First-principles data

## δ-AuSn (#194), Na substitutional on Sn, on 1 of 16 sublattice sites
r²SCAN results
a-axis length: 4.348 Å
lattice parameter c: 5.603 Å
average bond length at the dopant site (6 nearest neighbors): 2.975 Å
relative change in volume per atom: -0.308 %

## Pt2 Ta1(1 1 0) slab (#139), thickness t = 4.8 Å
r²SCAN results
calculated band gap: 0.00 eV

## YScPt (P31m), Zr substituting for Y, 1 in 9
GGA-PBEsol results
substitution energy: 0.52 eV

## F6 In1 Rh1 (#148), Co substitutional on Rh, on 1 of 4 sublattice sites
r²SCAN results
calculated maximum gap around the Fermi energy: 1.122 eV
calculated ε(lowest unoccupied) − ε(highest occupied): 0.000 eV

## VIr2Al8 (Immm), (001) surface, 11.1 Å film
TM results
remark: doubtful: it includes the strain energy of another functional's geometry
surface formation energy: 2.40 J/m2

## Hf3 Se6 Sn1 Te2 (#8), freestanding sheet, 1 ML
HSE06+D3(BJ) results
calculated band gap: 0.00 eV

## Hf1 La1 Pt2 Sc1 (#119)
r2SCAN+SOC results
remark: doubtful: it includes the strain energy of another functional's geometry
E_form: -1.06 eV per atom

## Au1 Fe1 Pt2(11-20) slab (#166), thickness t = 5.5 Å
PET-OMat-S (machine-learned potential) results
surface formation energy: 1.72 J/m2